Computed values

compound & case & functional & remark & initial-state Zn 1s binding-energy shift (relative to its element's mean in the defect-free film) [eV] & initial-state Zn 1s binding-energy shift (relative to the same atom without the defect) [eV] \\
\hline
amorphous InGaZnO4 & Zn atom (neighbours O at 1.97, 2.05 and 2.18 Å; H at 1.72 and 1.77 Å; nearest metal Zn at 2.69 Å; 1.7 Å from the defect) at an O vacancy holding two H (charge 0; as two H on metals; the missing O was bonded to 1 Ga and 3 Zn; nearest metals Zn at 1.7 Å, Zn at 1.9 Å, Zn at 2.5 Å, Ga at 3.1 Å and In at 3.4 Å) & r2SCAN & not checked against measurements; a learned potential made the glass; with the core hole its sign may differ & 0.58 & 0.44 \\